perovskite CaO3Tc(121) surface / r2SCAN / E_surf 1.56 J/m²
CoGe2Ni2 (P2_12_12_1) / r2SCAN / volume per atom 12.4 Å³/atom
CsFeMoO5 (P2_12_12_1) / HSE06 / calculated band-gap energy 4.17 eV
BaF11Mn4 (P2_1) / r2SCAN / maximum local magnetic moment 4.19 μB / magnetisation μ0M 0.00 T / energy change from FM to the most stable non-FM ordering -11 meV per magnetic atom
O2SnZr2(103) surface (I4/mmm) / r2SCAN / E_vac − EF 3.90 eV
BaMgSe6Sn2 (P1) / r2SCAN / ρ 4.67 g/cm³ / energy relative to competing phases 41 meV atom⁻¹ / cohesive energy per atom 3.55 eV/atom
AlFeRu2 (Fm-3m) / r2SCAN / maximum local magnetic moment 3.11 μB / magnetisation μ0M 0.00 T / magnitude of the spin polarisation of the Fermi-level density of states 0.00 % / energy change from FM to the most stable non-FM ordering -52 meV per magnetic atom
orthorhombic MnCoSi (Pnma) / r2SCAN / E(lowest collinear) − E(spin spiral) 0.0 meV per magnetic atom / spin-spiral rotation angle per unit length 0 ° per nm / angle away from parallel or antiparallel alignment for the spiral's nearest rotating spins 0.00 ° / fraction of the spin-twist energy cost canceled by competing exchange interactions 10 %
Ni3AgAs3 (Pm) / r²SCAN+rVV10 / formation energy per atom -0.23 eV/atom
In2MoO5 (P1) / r²SCAN+U (remark: the magnetic order is undecided) / net spin moment 0.25 μB per atom
Fe4PS3 (P4mm) / r2SCAN / formation energy per atom -0.39 eV/atom
RbNdTa2O6 (P-1) / r2SCAN (remark: 4f moments left out) / net spin moment 0.00 μB per atom
MnIn2Te3Se (Pmm2) / r²SCAN+rVV10 / bulk modulus B 27 GPa
SrSc2O4 (P21/m) / r2SCAN / net spin moment 0.00 μB per atom
GaSiTh (I4_1md), compare: mixture / LDA / LDA equilibrium volume 20.39 Å³/atom / LDA formation energy -0.636 eV/atom
Y4MnFe3O12 (P21/c) / r2SCAN / ρ 5.71 g/cm³ / energy relative to competing phases 8 meV atom⁻¹ / cohesive energy per atom 6.25 eV/atom